hexagonal KLiTe (P63/mmc, #194); DFT-LDA; ΔEf: -1.07 eV/atom
hexagonal Ca2PdCuP2 (P-6m2, #187); HSE; min. optical phonon freq. at Γ (imag. as negative): 84.72 1/cm